Simulation summary

## monoclinic RbUO₃Cl (No. 11), +2% [100] uniaxial strain
r²SCAN results
remark: without LO-TO splitting
highest zone-center phonon frequency: 836 cm-1